TlBi₂ in #191
functional: PBEsol with spin–orbit coupling
plasma energy (a): 6.0 eV
plasma energy (c): 6.9 eV

HfSb in #198
functional: PBEsol with spin–orbit coupling
plasma energy: 3.9 eV
root mean square Fermi speed: 0.55 ×10⁶ m/s
states of both spins at Fermi level: 0.41 per eV per atom
electron phonon coupling lambda: 0.26
transport electron phonon coupling: 0.27
phonon energy below which half of the transport coupling lies: 14 meV

NiPdAs in P-62m
functional: DFT (r2SCAN)
plasma energy (a): 4.0 eV
plasma energy (c): 4.2 eV

Sc₄AsTe₃ in #65
functional: PBEsol with spin–orbit coupling
plasma energy: 3.1 eV
root mean square Fermi speed: 0.40 ×10⁶ m/s
states of both spins at Fermi level: 0.55 per eV per atom
electron phonon coupling lambda: 0.31
transport electron phonon coupling: 0.35
phonon energy below which half of the transport coupling lies: 15 meV

Nb₄NiP in #124
functional: DFT (r2SCAN)
plasma energy (a): 2.6 eV
plasma energy (c): 3.6 eV

CaCu2Ge2 in I4/mmm
functional: DFT (r2SCAN)
plasma energy (a): 5.5 eV
plasma energy (c): 6.9 eV

Zr₂Si (dizirconium silicide) in #140
functional: DFT (r2SCAN)
plasma energy: 3.5 eV
root mean square Fermi speed: 0.46 ×10⁶ m/s
coupling weighted logarithmic mean phonon energy: 22 meV
coupling weighted root mean square phonon energy: 24 meV
lambda times mean square phonon energy: 130 meV²
phonon energy below which half of lambda lies: 21 meV

ZrRh in #62
functional: DFT (r2SCAN)
plasma energy (a): 3.2 eV
plasma energy (b): 3.4 eV
plasma energy (c): 2.8 eV